low-density a-InGaZnO4 (ρ = 5.24 g/cm³), Ga atom (bonded to 4 O; 3.65 Å from the defect) at an O vacancy holding two H (charge 0; as two H on metals; the missing O was bonded to 2 Ga and 1 Zn; nearest metals Ga at 1.7 Å, Ga at 1.9 Å, Zn at 3.4 Å, In at 3.9 Å and Ga at 4.1 Å) by r2SCAN (remark: such values missed their lab check; a learned potential made the glass) → nuclear quadrupole coupling constant C_Q of ⁷¹Ga -10.2 MHz, EFG asymmetry parameter η 0.46